We ran HSE06 ΔSCF on r²SCAN+rVV10 geometries on an N atom (in Cl4H5HfN3Ta; bonded to H, Ta and Hf) of the adsorbed product of the step Hf-N-H* + TaCl5 → Hf-N-TaCl4* + HCl (earlier: HfCl4 binds at N-H and loses Cl as HCl, then NH3 replaces the grafted group's Cl with NH2, releasing HCl (three times)) on β-Si3N4(0001) surface with 6.0 NH2 and 6.0 NH groups per nm² (surface coverage 0.67 nm⁻²) (remark: not checked against measurements; the product may have lower forms) and found that its N 1s chemical shift referenced to the nitrogen atom bonded to 3 H in the free NH3 molecule is -5.50 eV.
When an N atom (in C12H33HfN4; bonded to H, 2 C and Hf; donating an H bond to O) of reacted Hf(NEtMe)4 (turned into C12H33HfN4 (with H from the slab, on O)) on α-quartz SiO2(0001) with a geminal silanol density of 9.7 nm⁻² (surface coverage 0.70 nm⁻²) is calculated with PBEsol ΔSCF on r²SCAN+rVV10 geometries (remark: not checked against measurements; other products may be lower), the binding-energy offset of the N 1s photoemission line from that of N bonded to one Hf and 2 C in Hf(NMeEt)4 gas is 2.46 eV.
When an N atom (in C4H13HfN2O; bonded to 2 C and Hf, and to Hf of the surface; one of 2 alike) of the adsorbed product of the step O-Hf(NMe2)3* + H2O → O-Hf(NMe2)2(OH)* + HNMe2 (earlier: Hf(NMe2)4 binds at O-H and loses NMe2 as HNMe2) on hydroxyl-covered monoclinic HfO2(-111) with OH densities of 2.3 nm⁻² (terminal) and 2.3 nm⁻² (bridging) (surface coverage 0.76 nm⁻²) is calculated with r²SCAN ΔSCF on r²SCAN+rVV10 geometries (remark: not checked against measurements; the product may have lower forms), the N 1s XPS peak shift in binding energy, with N bonded to 2 C and one Hf in vapor-phase Hf(NMe2)4 set to zero is 0.20 eV, the ΔBE_initial(N 1s) relative to N bound to 2 C and Hf in gas-phase TDMAHf is 1.20 eV and the N 1s final-state shift referenced to N bonded to 2 C and Hf in gaseous TDMAHf is -1.00 eV.